| Crystal | Case | Functional | Remark | Result |
|---|---|---|---|---|
| t-HfO2 (001) slab in vacuum (P42/nmc, 6 cation layers) | orientation given for a 3.6 × 3.6 × 5.2 Å bulk cell, 1×2 slab cell, adsorbate-free | HSE06 on r2SCAN+rVV10 geometries | not checked against measurements; it may have no barrier to the lower form; only metastable; the k-mesh can miss a band edge | electron affinity (from the bulk band edge, mean of both faces) 2.80 eV |
| a free-standing (011) film of 8 cation layers cut from polar orthorhombic (Pca21) Hf0.5Zr0.5O2 | polar axis c, Hf and Zr in alternate planes, at +1.5% biaxial strain, with 1 × (OH⁻ added on the positive face and H⁺ added on the negative face) per 39 Å² cell | r2SCAN+rVV10 | not checked against measurements; sensitive to the arrangement of H; the k-mesh can miss a band edge | electron affinity (from the bulk band edge, polarization's positive face) 2.84 eV; electron affinity (from the bulk band edge, polarization's negative face) 1.39 eV |